Computed values

crystal  space group  method  K_0 [GPa]
BaGeMoO6  P312, no. 149  PET-MAD-S 1.6 (machine-learned potential)  101